{"formula": "Mn4Y3Ge4", "sg": "Immm, #71", "xc": "DFT (r2SCAN)", "shear modulus of elasticity [GPa]": 65.7, "tensile modulus [GPa]": 157, "Poisson coefficient": 0.20, "calculated density [g/cm³]": 6.19, "bulk modulus −V(∂P/∂V) [GPa]": 86.7, "universal elastic anisotropy index": 0.22}
{"formula": "PdGd2Si3", "sg": "P6/mmm, #191", "xc": "DFT (r2SCAN)", "electronic DOS at the Fermi energy [per eV per atom]": 0.37}
{"formula": "Sr2AgMoO6", "sg": "P21/c", "xc": "DFT (r2SCAN)", "remark": "elastically unstable", "calculated density [g/cm³]": 5.83}
{"formula": "NiPd2Se6", "sg": "C2/m", "xc": "r2SCAN+rVV10", "volume per atom [Å3/atom]": 21}